formula & symmetry & system & method & energy relative to the R3 ordering with 46% unlike pairs [meV/atom] \\
\hline
Mg2HfGeO6 & R3 & R3 order with 100% unlike pairs & RPA@r2SCAN & 1.659 \\